optB88-vdW gives SrZrNi2Ga2 (Imm2) (at 0.5 GPa) a D(E) averaged from about 0.2 eV below to about 0.2 eV above E$_F$ of 0.740 states/eV per atom.

DFT-LDA gives trigonal Zr$_3$Se$_5$Te (No. 156) (remark: doubtful) a D(E) averaged from about 0.2 eV below to about 0.2 eV above E$_F$ of 0.135 states/eV per atom.